Computed values

We ran r2SCAN on PtCd$_2$Na$_3$O$_6$ (space group C2/m) and found that its plasma energy is 1.27 eV, its Fermi velocity v$_F$ (rms) is 1.38 ×10⁵ m/s, its ρλ is 46.5 ×10⁻¹⁶ Ω m², its lowest free-carrier plasma energy is 0.89 eV, its ω$_p$,max is 1.45 eV and its best-axis ρλ is 38.4 ×10⁻¹⁶ Ω m².

When Sn$_3$AgPd$_4$Ca$_2$ (space group P$\bar{4}$m2) is calculated with r2SCAN, the absorptive part of the interband relative permittivity at 0.5 eV is 73, the absorptive part of the interband relative permittivity at 0.75 eV is 47, the absorptive part of the interband relative permittivity at 1 eV is 27, the absorptive part of the interband relative permittivity at 1.25 eV is 26, the absorptive part of the interband relative permittivity at 1.5 eV is 14 and the absorptive part of the interband relative permittivity at 2 eV is 8.3.

We ran r2SCAN on Ga$_4$Au$_3$MgLa$_2$ (space group P$\bar{4}$m2) and found that its width of the energy range where the principal components of Re ε differ in sign is 0.00 eV and its average interband ε₂ between 800 and 2500 nm is 27.

We ran r2SCAN on SnPt$_8$ (space group I4/mmm) and found that its absorptive part of the interband relative permittivity at 0.5 eV is 103, its absorptive part of the interband relative permittivity at 0.75 eV is 62, its absorptive part of the interband relative permittivity at 1 eV is 44, its absorptive part of the interband relative permittivity at 1.25 eV is 30, its absorptive part of the interband relative permittivity at 1.5 eV is 26 and its absorptive part of the interband relative permittivity at 2 eV is 21.

When In$_5$Te$_6$ (space group C2/m) is calculated with r²SCAN+rVV10, the Fermi-level DOS including spin-orbit effects is 0.25 per eV per atom.

When Ba3Pd2Sb4 (space group C2/m) is calculated with r²SCAN+rVV10, the reflectivity at 450 nm is 40 %, the reflectivity at 550 nm is 41 %, the reflectivity at 633 nm is 42 % and the reflectivity at 650 nm is 42 %.

When Ag$_6$BaTe$_4$ (space group Cm) is calculated with r²SCAN+rVV10, the m*$_{DOS}$ (electrons) is 0.11 m_e, the effective density of states at the conduction band edge at 300 K is 8.7e+17 cm^-3, the energy difference between the first and second conduction bands is 1.13 eV, the effective mass of holes is 0.30 m_e, the effective hole mass for density of states calculations is 0.44 m_e and the effective density of states at the valence band edge at 300 K is 7.4e+18 cm^-3.

When Ag$_2$BaBSe$_4$ (space group I$\bar{4}$2m) is calculated with r2SCAN, the shortest B–Se bond length is 2.06 Å, the shortest Ag–Se bond length is 2.67 Å and the shortest Ba–Se bond length is 3.32 Å.

When SrTeSe$_2$ (space group Cmc2$_1$) is calculated with r²SCAN+rVV10, the m$_e$* along a is 0.25 m_e, the electron effective mass along c is 0.46 m_e and the effective mass of electrons along the crystallographic b axis is 3.4 m_e.

We ran r2SCAN on GaPd$_2$La$_2$ (space group P4/mbm) and found that its mean atomic volume is 23.7 Å^3/atom.

We ran r2SCAN on AuPd$_5$Mn$_2$ (space group Pbam) and found that its formation energy from the elements is -0.38 eV atom⁻¹.

We ran r2SCAN on Y4CuGa3 (space group P4/mmm) and found that its absorptive part of the interband relative permittivity at 0.5 eV is 27, its absorptive part of the interband relative permittivity at 0.75 eV is 17, its absorptive part of the interband relative permittivity at 1 eV is 17, its absorptive part of the interband relative permittivity at 1.25 eV is 29, its absorptive part of the interband relative permittivity at 1.5 eV is 35 and its absorptive part of the interband relative permittivity at 2 eV is 25.

We ran r²SCAN+rVV10 on SnGeS2 (space group P21/m) and found that its electric field gradient V$_{zz}$ at Sn is -14.7 ×10²¹ V/m², its η of the EFG at Sn is 0.17, its electric field gradient V$_{zz}$ at Ge is -8.15 ×10²¹ V/m², its η of the EFG at Ge is 0.39, its magnitude of the Ge quadrupole coupling constant is 38.6 MHz and its maximum germanium nuclear quadrupole resonance (NQR) frequency is 6.35 MHz.

When Sn$_8$Ag$_4$Ba$_3$ (space group C2/m) is calculated with r2SCAN, the formation energy from the elements is -0.44 eV atom⁻¹.

When Sc$_5$CaSe$_6$ (space group C2/m) is calculated with r2SCAN, the Ca 3d partial density of states at the Fermi level per eV per Ca atom is 0.24, the Sc 3d partial density of states at the Fermi level per eV per Sc atom is 1.01 and the Se 4p partial density of states at the Fermi level per eV per Se atom is 0.057.

When ordered PdIn$_{0.5}$Al$_{0.5}$ (space group P2$_1$) is calculated with r2SCAN, the Pd 4d orbital occupancy per atom is 9.3, the occupied Pd 4d band centre relative to E$_F$ is -3.39 eV, the In 5s orbital occupancy per atom is 1.0, the occupied In 5s band centre relative to E$_F$ is -6.32 eV, the In 5p orbital occupancy per atom is 2.1 and the occupied In 5p band centre relative to E$_F$ is -3.72 eV.